* O interstitial in amorphous InGaZnO4, mean over sites, Fermi level at the conduction band minimum, against ½O2: HSE06 (relaxed in HSE06) (remark: a learned potential made the glass; not checked against measurements, and a related check on crystals missed) formation energy (charge 0) 0.96 eV, formation energy (charge -1) 0.34 eV, formation energy (charge -2) -1.10 eV
* O-precovered Ru(0001) (9.8 O per nm²) with adsorbed CH3C(C)CHC(C)CH3, 1.02 nm² cell: r2SCAN+rVV10//rev-vdW-DF2 (remark: the same calculation in rev-vdW-DF2 missed its lab check on clean surfaces) formation energy (against CH4(g) and H2(g)) 6.73 eV, change in adsorption energy from the clean surface (positive if weaker) 1.49 eV
* CCHO adsorbed on Mo(321): optB88-vdW//rev-vdW-DF2 (remark: the same calculation in rev-vdW-DF2 missed its lab check) formation energy (against CH4(g), H2O(g) and H2(g)) 0.80 eV
* SiH2Cl adsorbed on W(110): rev-vdW-DF2 (remark: this method missed its lab check; some starts fell apart, so it may be short-lived) formation energy (against SiH4(g), HCl(g) and H2(g)) -3.15 eV
* interstitial oxygen in amorphous indium zinc oxide (In:Zn = 1:3), at a site where it rests at charge 0 as a peroxide ion, with O bonded to Zn at 2.08 Å, In at 2.27 Å, and O bonded to Zn at 2.02 Å, Zn at 2.02 Å, Zn at 2.05 Å, Fermi level at the conduction band minimum, against ½O2: HISS (remark: a learned potential made the glass; not checked against measurements, and a related check on crystals missed; a single hole may be bound too weakly; one site in one model; includes a lasting rearrangement of the glass) formation energy (charge -1) 0.67 eV
* CH2CHCH2 surface species on a CoSi2(111) slab with silicon termination: r2SCAN+rVV10//rev-vdW-DF2 (remark: the same calculation in rev-vdW-DF2 missed its lab check) formation energy (against CH4(g) and H2(g)) 2.48 eV
* interstitial N2 molecule in a-InGaZnO of composition In:Ga:Zn = 4:1:1, at a site beside a void where it rests at charge 0 as an N2 molecule, with N bonded to no metal, and N bonded to no metal, Fermi level at the conduction band minimum, against N2 gas: HSE06 (relaxed in HSE06) (remark: a learned potential made the glass; not checked against measurements; without dispersion; one site in one model) formation energy (charge 0) 1.46 eV
* N_O in amorphous In-Ga oxide (In:Ga = 1:2), at an O site originally bonded to Ga at 1.85 Å, In at 2.12 Å, In at 2.19 Å, Ga at 2.21 Å, Fermi level at the conduction band minimum, against ½N2 and ½O2: DD-PBE0 (remark: a learned potential made the glass; not checked against measurements, and a related check on crystals missed; one site in one model) formation energy (charge +1) 6.19 eV, formation energy (charge -1) 2.41 eV
* cyclo[CH(SiH)CHCHCHCH] adsorbed on the Ni-terminated (100) surface of δ-Ni2Si (lattice axes b < a < c): RPBE//rev-vdW-DF2 (remark: the same calculation in rev-vdW-DF2 missed its lab check) formation energy (against SiH4(g), CH4(g) and H2(g)) 5.40 eV
* a-InGaZnO (In:Ga:Zn = 1:4:1) with one O atom replaced by N, at an O site originally bonded to Ga at 1.91 Å, Zn at 1.92 Å, In at 2.44 Å, Fermi level at the conduction band minimum, against ½N2 and ½O2: HISS (remark: a learned potential made the glass; not checked against measurements, and a related check on crystals missed; one site in one model) formation energy (charge +1) 5.94 eV, formation energy (charge -1) 3.06 eV
* AlCl4 on the Al/Co-terminated (110) surface of CoAl: optB88-vdW//rev-vdW-DF2 (remark: the same calculation in rev-vdW-DF2 missed its lab check; a bond is so stretched that an adsorbate may be little more than its pieces; some starts fell apart, so it may be short-lived) formation energy (against Al(s), HCl(g) and H2(g)) -6.78 eV
* Ta((CH3)3CN)N adsorbed on N-terminated ε-TaN(10-11): rev-vdW-DF2 (remark: this method missed its lab check) formation energy (against Ta(s), CH4(g), NH3(g) and H2(g)) 0.27 eV
* fluorine substituting for oxygen in amorphous In2O3, at an O site originally bonded to In at 2.13 Å, In at 2.14 Å, In at 2.31 Å, In at 2.34 Å, Fermi level at the conduction band minimum, against ½F2 and ½O2: HSE06 (relaxed in HSE06) (remark: a learned potential made the glass; not checked against measurements; one site in one model; the glass itself moved as HSE06 relaxed it) formation energy (charge +1) -1.07 eV
* CHCHCHC on the Co/Si-terminated (100) surface of CoSi: optB88-vdW//rev-vdW-DF2 (remark: the same calculation in rev-vdW-DF2 missed its lab check) formation energy (against CH4(g) and H2(g)) 4.41 eV
* AlH(CH3) surface species on a RuAl(100) slab with aluminum termination: rev-vdW-DF2 (remark: this method missed its lab check) formation energy (against Al(s) and CH4(g)) 0.20 eV
* interstitial N2 molecule in a-InGaZnO of composition In:Ga:Zn = 5:1:6, at a site beside a void where it rests at charge 0 as an N2 molecule, with N bonded to no metal, and N bonded to In at 2.57 Å, Fermi level at the conduction band minimum, against N2 gas: DFT (r2SCAN) (remark: a learned potential made the glass; not checked against measurements; without dispersion; one site in one model) formation energy (charge 0) 1.08 eV
* atomic Si adsorbed on Rh(111) precovered with 7.0 SiCl per nm², 1.01 nm² cell: rev-vdW-DF2 (remark: this method missed its lab check on clean surfaces) formation energy (against SiH4(g) and H2(g)) -1.32 eV, change in adsorption energy from the clean surface (positive if weaker) 0.17 eV
* atomic iridium on the Ir(111) surface precovered with oxygen at 7.8 atoms/nm², 1.03 nm² cell: optB88-vdW//rev-vdW-DF2 (remark: the same calculation in rev-vdW-DF2 missed its lab check on clean surfaces) formation energy (against Ir(s)) 1.12 eV, change in adsorption energy from the clean surface (positive if weaker) -0.61 eV
* adsorbed SiH2CH3 on Co(0001): rev-vdW-DF2 (remark: this method missed its lab check) formation energy (against CH4(g), SiH4(g) and H2(g)) -1.58 eV
* a-InGaZnO (In:Ga:Zn = 3:2:1) with one O atom replaced by N, mean over sites, Fermi level at the conduction band minimum, against ½N2 and ½O2: hybrid DFT (HSE06) (remark: a learned potential made the glass; not checked against measurements, and a related check on crystals missed) formation energy (charge +1) 5.50 eV, formation energy (charge -1) 3.78 eV
* SiCl2F adsorbed on Ni/Si-terminated NiSi(111): rev-vdW-DF2 (remark: this method missed its lab check) formation energy (against HF(g), SiH4(g), HCl(g) and H2(g)) -3.90 eV
* a-InGaZnO (In:Ga:Zn = 2:3:1) with one O atom replaced by N, at an O site originally bonded to Ga at 1.86 Å, Ga at 2.06 Å, In at 2.20 Å, In at 2.23 Å, Fermi level at the conduction band minimum, against ½N2 and ½O2: DFT (r2SCAN) (remark: a learned potential made the glass; not checked against measurements, and a related check on crystals missed; one site in one model) formation energy (charge +1) 5.49 eV, formation energy (charge -1) 3.54 eV
* SiH(CH3)2 adsorbed on Pt(111): optB88-vdW//rev-vdW-DF2 (remark: the same calculation in rev-vdW-DF2 missed its lab check; some starts fell apart, so it may be short-lived) formation energy (against CH4(g), SiH4(g) and H2(g)) -1.08 eV
* adsorbed CH3CH2CHC on the silicon-terminated (210) surface of TiSi (indexed with b < c < a): optB88-vdW//rev-vdW-DF2 (remark: the same calculation in rev-vdW-DF2 missed its lab check) formation energy (against CH4(g) and H2(g)) 3.19 eV